Simulation summary

a mean-field microkinetic model on r²SCAN+rVV10//rev-vdW-DF2 (worse than guessing on published processes) predicts that Ru thermal ALD on Ru(10-15) with Ru(TMM)(CO)$_3$ as the precursor and HCOOH as the co-reactant (doses: 10 Pa for 2 s then 100 Pa for 10 s, with 5 s purges, tmm: trimethylenemethane) (remark: this model missed its lab check; every site acts as a step edge in the model; the precursor already loosens a ligand as it lands; the model has no sink for the precursor's carbon, so any that stays limits growth; no growth of Ru, with solid C favoured; that may be false, as this functional puts deposition too far uphill) has a net Ru growth per cycle (300 °C) of 0.00 atoms/nm².